DFT results

Compound & Space group & System & Theory & Remark & Result \\
\hline
Mo$_{2}$WO$_{6}$(001) surface & P4$_{2}$/mnm, #136 & 12.1 Å thin film & HSE06 & doubtful: it includes the strain energy of another functional's geometry & surface energy γ 1.30 J m⁻² \\
BaO$_{3}$(010) surface & Aea2, #41 & 7.1 Å thin film & PBEsol & - & surface energy γ 0.37 J m⁻² \\
Co$_{6}$BSiGe & P$\bar{6}$, #174 & - & LDA & - & average DOS within approximately ±0.4 eV of the Fermi level 1.165 states/eV per atom; spin polarization P close to the Fermi level -32.46 %; largest local magnetic moment (spin contribution) 0.759 Bohr magnetons; E$_{MAE}$ (easy axis > 0) -0.014 meV per atom; K$_{MCA}$ (> 0 for an easy axis) -0.227 MJ/m³; orbital magnetic moment of the most magnetic element 0.032 Bohr magnetons \\
hafnium ditelluride & P6$_{3}$mc, #186 & neutral Hf interstitial, 24-atom host supercell & r2SCAN+rVV10 & - & average DOS within approximately ±0.4 eV of the Fermi level 0.414 states/eV per atom \\
HfV2O7 & Pa-3 & Ge substituting for V, 1 in 8 & SCAN+rVV10 & doubtful: it includes the strain energy of another functional's geometry & substitutional energy 5.50 eV \\
rhombohedral Bi2Se3 & R-3m & Sb substituting for Se (3-fold site), 1 in 21 & rVV10 & - & substitutional energy 1.23 eV \\
SnY$_{3}$Te$_{2}$ & C2/c, #15 & - & HSE06 & - & average DOS within approximately ±0.4 eV of the Fermi level 0.272 states/eV per atom \\
Hg$_{2}$CdSe$_{3}$(010) surface & Cc, #9 & 6.5 Å thin film & PBEsol & - & surface energy γ 0.29 J m⁻² \\
Sn$_{2}$AlHf$_{5}$ & C2/c, #15 & neutral vacant Hf site (6-fold site), 32-atom host supercell & HSE06 & - & average DOS within approximately ±0.4 eV of the Fermi level 0.665 states/eV per atom \\
ordered Cs$_{0.5}$Rb$_{0.5}$CaAs & P4mm, #99 & - & r2SCAN & - & conduction-band effective mass 0.25 m₀ \\
Al$_{3}$Ga$_{2}$O$_{8}$(110) surface & C2/m, #12 & 14.5 Å thin film & HSE06 & - & vacuum work function 7.13 eV \\
MoSeTe & - & P substitutional on Te in a sheet, substituted fraction x = 1/12 & r2SCAN+D3(BJ) & doubtful & VBM depth below vacuum 5.16 eV \\